{"compound": "[Pb(H3SiO4)(H2O)3]⁺(aq)", "system": "distorted seesaw, singlet, ligand bound by 1 O, protonated at O ×3; ligand, in any protonation state: silicate", "method": "ωB97M-V/SMD//B3LYP-D4 with no outer waters", "Pb-O(ligand) bond order (Wiberg)": 0.49, "minimum lead–water Wiberg bond index": 0.20, "max. WBI(Pb–OH2)": 0.26}